Computed values

r2SCAN run on GaAl2B2As5 (Imm2) finished: lowest Γ-point phonon frequency excluding acoustic modes (imaginary reported as negative) = 72.59 cm-1
SevenNet-0 (machine-learned potential) run on Re2CoB2 (P4/mbm) finished: lowest Γ-point phonon frequency excluding acoustic modes (imaginary reported as negative) = 13.21 cm-1